DFT results

The neutral Ga vacancy (V_Ga) (next to 3 N) in AlGa3N3As [P3m1, No. 156] (32 atoms per supercell, pure elements as reference) was studied in DFT (PBEsol) (remark: doubtful), where its defect formation enthalpy ΔHf equals 0.00 eV.